Calculated properties

| Formula | Symmetry | Case | Theory | Remark | Result | lab value |
|---|---|---|---|---|---|---|
| C14 Be2W | P63/mmc | - | HISS | - | density of states within about 0.4 eV of the Fermi level 0.161 states/eV per atom | - |
| CsCl-type ruthenium monosilicide | Pm-3m | - | rMS-RPBEl | - | density of states within about 0.4 eV of the Fermi level 0.132 states/eV per atom | - |
| stannite Cu2MnSnSe4 | I-42m | Pb substituting for Sn, 1 in 4 | AM05 | - | density of states within about 0.4 eV of the Fermi level 0.247 states/eV per atom; spin polarisation near the Fermi level 31.82 %; net spin moment of the cell 18.67 μB; largest spin moment on one atom 4.429 μB | - |
| Yb$_4$As$_3$ | I-43d | neutral Yb vacancy (V$_{\mathrm{Yb}}$), 28 atoms per supercell | MVS | - | density of states within about 0.4 eV of the Fermi level 0.660 states/eV per atom | - |
| ZrAgZn$_2$ | P4/mmm | substitutional Cu impurity at the Zn site (Cu$_{\mathrm{Zn}}$), site fraction 1/16 | HSE06 | - | density of states within about 0.4 eV of the Fermi level 0.455 states/eV per atom | - |
| HfZrTiNi$_4$AsP$_3$ | Pm | - | LDA | doubtful: the average over energy may be far from the value at the Fermi level itself, and can even change the other way | density of states within about 0.4 eV of the Fermi level 0.387 states/eV per atom | - |
| FeCo3Si4 | R3 | neutral Co-on-Si antisite (next to 5 Co, 2 Fe and 6 Si), 32-atom cell | r2SCAN | - | density of states within about 0.4 eV of the Fermi level 0.400 states/eV per atom; spin polarisation near the Fermi level -35.59 %; net spin moment of the cell 11.62 μB; largest spin moment on one atom 1.819 μB | - |
| WNi$_6$Ga | P4/mmm | substitutional Si impurity at the Ga site (Si$_{\mathrm{Ga}}$), site fraction 1/4 | PBEsol | - | density of states within about 0.4 eV of the Fermi level 0.754 states/eV per atom | - |
| FeCo$_2$Ge$_2$ | Pmma | substitutional Rh impurity at the Co site (Rh$_{\mathrm{Co}}$) (11-fold site), site fraction 1/12 | HSE12 | - | density of states within about 0.4 eV of the Fermi level 0.195 states/eV per atom; spin polarisation near the Fermi level 22.61 %; net spin moment of the cell 33.09 μB; largest spin moment on one atom 3.235 μB | - |
| SnNi$_3$S$_2$Se$_2$ | C2 | - | HSE06 | - | density of states within about 0.4 eV of the Fermi level 0.549 states/eV per atom | - |
| Sr$_5$Al$_6$ | P-6m2 | - | LDA | - | density of states within about 0.4 eV of the Fermi level 0.622 states/eV per atom | - |
| Sc$_3$SiTe$_2$ | C2/m | - | LDA | - | density of states within about 0.4 eV of the Fermi level 0.425 states/eV per atom | - |
| Ag$_9$Ga$_2$Sn | P4/mmm | substitutional Cd impurity at the Ag site (Cd$_{\mathrm{Ag}}$) (site 2 of 4), site fraction 1/18 | PBEsol | doubtful | density of states within about 0.4 eV of the Fermi level 0.318 states/eV per atom | - |
| DyNi2P2 | I4/mmm | Y substituting for Dy, 1 in 5 | PBEsol+U+SOC | - | density of states within about 0.4 eV of the Fermi level 0.341 states/eV per atom; net spin moment of the cell 19.74 μB; largest spin moment on one atom 4.884 μB; largest orbital moment on one atom, in size 2.830 μB | - |
| Mg3Pt12Bi | P4/mmm | - | r2SCAN+D3(BJ)+SOC | - | density of states within about 0.4 eV of the Fermi level 0.647 states/eV per atom | - |
| L10 NiFe | - | - | PBEsol+SOC | - | density of states within about 0.4 eV of the Fermi level 0.826 states/eV per atom; largest spin moment on one atom 2.561 μB; largest orbital moment on one atom, in size 0.052 μB | Fe0.5Ni0.5 (alloy, Fm-3m): ordered moment = 2.54 μB (single crystal, for Fe, 300 K, disordered, neutron scattering) |
| Ti$_2$Pt$_3$Pd$_3$ | P6$_3$/mmc | - | vdW-DF2 | - | density of states within about 0.4 eV of the Fermi level 0.470 states/eV per atom | - |
| Ta4V2Si5 | C2/c | - | BEEF-vdW | - | density of states within about 0.4 eV of the Fermi level 0.553 states/eV per atom | - |
| Sc$_2$HfN$_3$ | P-3m1 | substitutional C impurity at the N site (C$_{\mathrm{N}}$) (next to 3 Hf and 3 Sc), site fraction 1/12 | HSEsol | - | density of states within about 0.4 eV of the Fermi level 0.127 states/eV per atom | - |
| Ta$_3$WTi$_2$C$_6$ | P-1 | neutral W on the Ti site (W$_{\mathrm{Ti}}$), 24 atoms per supercell | PBEsol | - | density of states within about 0.4 eV of the Fermi level 0.313 states/eV per atom | - |
| Hf$_2$NiAl$_3$ | P6$_3$/mmc | - | HSE06 | - | density of states within about 0.4 eV of the Fermi level 0.604 states/eV per atom | - |
| NbMoSe$_3$Te | Pmn2$_1$ | - | HISS | - | density of states within about 0.4 eV of the Fermi level 0.448 states/eV per atom | - |
| ZrNbMo | Imma | substitutional W impurity at the Mo site (W$_{\mathrm{Mo}}$), 25% W doping | AM05 | - | density of states within about 0.4 eV of the Fermi level 1.049 states/eV per atom | - |
| RuRhAl$_2$ | Fm-3m | substitutional Ni impurity at the Rh site (Ni$_{\mathrm{Rh}}$), site fraction 1/8 | HSE06 | doubtful | density of states within about 0.4 eV of the Fermi level 0.224 states/eV per atom | - |